We ran HSEsol on ReMo$_{8}$Sc$_{15}$O$_{48}$ in Fmm2 and found that its calculated energy band gap is 1.35 eV.
When W$_{17}$PbSe$_{36}$ in P$\bar{6}$m2 is calculated with r²SCAN+rVV10, the ΔE$_{f}$ is -0.52 eV atom⁻¹.
We ran r2SCAN on Ge$_{2}$SiS$_{6}$ in Ibam and found that its theoretical density is 2.80 g/cm3, its E$_{hull}$ (compound itself excluded from the hull) is 52 meV per atom and its E$_{coh}$ per atom is 3.82 eV atom⁻¹.
We ran r2SCAN on Pa$_{2}$Pb$_{2}$O$_{7}$ in Cmmm and found that its shear modulus G is 47 GPa and its modulus of elasticity is 126 GPa.
We ran RPA, on RPBE's structures on Cu$_{3}$SbSe$_{4}$(112) surface in I$\bar{4}$2m (sites: 1) and found that its H adsorption energy (RPA) is -0.65 eV, its ΔE$_{ads}$ of OOH at the RPA level is 3.77 eV and its atomic hydrogen adsorption energy minus OOH adsorption energy within the random-phase approximation (RPA) is -4.42 eV.
When BiCo$_{2}$Ho$_{5}$ in I4/mcm is calculated with r²SCAN+rVV10, the average volume per atom is 23.8 A^3/atom.
When InZnGeAs$_{3}$ in Cm is calculated with r2SCAN, the ΔE$_{f}$ is -0.26 eV atom⁻¹.
When the (20-1) surface of Pd5Au5In2 in C2/m is calculated with r2SCAN, the workfunction is 4.49 eV.